r²SCAN run on TlSr₂CoO₅ (P4/mmm, no. 123) finished: density = 7.09 g/cm³, cohesive energy = 4.70 eV/atom, states at Fermi level = 0.19 per eV per atom
r2SCAN+rVV10 run on Mn4As2Te (R3m) finished: volume = 21.2 Å³ per atom
HSE06 run on MgSO4 (I41/amd) finished: calculated least direct gap = 7.95 eV, density = 3.23 g/cm³, energy above competing phases = 85 meV/atom [lab value: MgSO4 (orthorhombic): density 2.908 g/cm³ (calculated from X-ray cell)]
r²SCAN run on Ti3W2C5 (R-3m), no spin finished: density = 9.39 g/cm³, cohesive energy = 7.49 eV/atom, states at Fermi level = 0.062 per eV per atom
r2SCAN+rVV10 run on Na₂CuAuBr₆ (P1, no. 1) finished: density = 4.78 g/cm³, energy above competing phases = 49 meV/atom, cohesive energy = 2.75 eV/atom
r²SCAN run on Ni₃Pd₃In₂Si (P-62m, no. 189) finished: shear modulus = 30 GPa, Young's modulus = 84 GPa
r2SCAN+rVV10 run on HgSc2Se4 (Fd-3m) finished: bulk modulus = 66 GPa
r2SCAN+rVV10 run on VO₂F (Cmcm, no. 63) finished: net magnetic moment = 0.00 μB per atom
a fit to the RPA's screening (on r2SCAN's bands) run on vacancy-ordered double perovskite Cs₂SnI₆ finished: inverse range of the screening = 1.13 Å⁻¹
r²SCAN run on Lu₂Mn₂FeGaSi₄ (P4/mnc, no. 128) finished: volume = 15.0 Å³ per atom
r²SCAN run on MnRe2O8 (P-3m1) finished: formation energy = -1.85 eV per atom
r²SCAN run on SrAuAl₂Si (I4mm, no. 107) finished: volume = 20.3 Å³ per atom
r2SCAN+rVV10 run on half-Heusler TiNiSb finished: net magnetic moment = 0.00 μB per atom
r²SCAN run on NaB₂AsO₆ (P1, no. 1) finished: calculated band gap = 4.62 eV
r²SCAN run on La₂Co₇ (R-3m, no. 166) finished: largest atomic moment = 1.88 μB, magnetisation = 0.81 T, size of the spin polarisation at Fermi level = 69 % [lab value: La2Co7 (P63/mmc): saturation moment per atom 0.733 μB]
r²SCAN run on GdOF (Pnma, no. 62) finished: volume = 12.9 Å³ per atom